Calculated properties

O diffusion along the Σ19 (116)[1-10] symmetric tilt grain boundary in bcc W was studied in r2SCAN (remark: this method missed its lab check), where its interstitial O migration energy along [1-10] equals 1.12 eV and its interstitial O migration energy along [33-1] equals 3.54 eV.